Task: estimate the PET-OMAD-S (machine-learned potential) result for orthorhombic ordered PbS₀.₅Se₀.₅ [Pmmn, orthorhombic] (at 1.5 GPa) (remark: doubtful: it includes the strain energy of another functional's geometry).
Answer: H − H(P4/nmm) -0.250 meV per atom

Task: estimate the MS2 result for tetragonal Ni1 Zr1 [P4/mmm, tetragonal] (at 7.5 GPa) (remark: doubtful: it includes the strain energy of another functional's geometry).
Answer: H − H(P4/nmm) -125.4 meV per atom